Lu2Au2In (space group P42/mnm) by r2SCAN → volume 22.1 Å³/atom